compound; case; method; result
reactant complex of the gas-phase ligand exchange WO2Cl2 + Al(N(CH3)2)3 → WO2(N(CH3)2)Cl + Al(N(CH3)2)2Cl; singlet; ωB97X-D3(BJ); "tungsten–chlorine distance for the bond that the reaction cleaves 2.32 Å; Mayer bond index of the W-Cl bond that the reaction cleaves 1.04; aluminum–nitrogen distance for the bond that the reaction cleaves 2.00 Å; Mayer bond index of the Al-N bond that the reaction cleaves 0.54; W-N bond distance (bond that forms during the reaction) 2.14 Å; Mayer bond order (MBO) of the W–N bond created during the reaction 0.70"
the gas-phase protolysis WOCl3F + HF → WOCl2F2 + HCl; -; ωB97X-D3(BJ); "d(W-Cl) for the reacting bond of reactant 1 2.28 Å; Mayer bond order of the reacting W-Cl bond in the first reactant 1.10; net charge on the W atom in reactant 1 by Hirshfeld partitioning 0.76 e; separation between the H and F atoms of the second reactant's reacting bond 0.93 Å; MBO(H–F) for the reacting bond in the second reactant 0.97"
gas-phase formation of WBr₄Cl and TiBrCl₃ from WBr₅ and TiCl₄ via ligand exchange; -; ωB97X-D3(BJ); "newly formed W–Cl bond distance in product 1 2.21 Å; MBO(W–Cl) for the new bond in the first product 1.25; q_W (Hirshfeld, product 1) 0.41 e; interatomic distance R(Ti-Br) of the newly created bond in the second product 2.30 Å; BO_Mayer(Ti–Br) of the new bond in product 2 1.21; Hirshfeld (stockholder) charge on the second product's Ti atom 0.39 e"
product complex for the gas-phase ligand-exchange reaction WO₂Cl₂ + In(CH₃)₃ → WO₂(CH₃)Cl + In(CH₃)₂Cl; singlet; ωB97X-D3(BJ); "tungsten–chlorine distance for the bond that the reaction cleaves 2.57 Å; Mayer bond index of the W-Cl bond that the reaction cleaves 0.50; indium–carbon distance for the bond that the reaction cleaves 5.03 Å; Mayer bond index of the In-C bond that the reaction cleaves 0.00; W-C bond distance (bond that forms during the reaction) 2.11 Å; Mayer bond order (MBO) of the W–C bond created during the reaction 1.05"